{"formula": "Y2TaNbO8 (yttrium tantalum niobium oxide)", "sg": "#2", "xc": "DFT (PBEsol)", "ρ [g/cm3]": 6.184, "average nearest-neighbor distance [Å]": 2.007, "cell length a [Å]": 4.952, "unit cell dimension b [Å]": 5.762, "lattice constant c [Å]": 5.821, "average distance d_avg from Nb to the 6 nearest atoms [Å]": 1.996}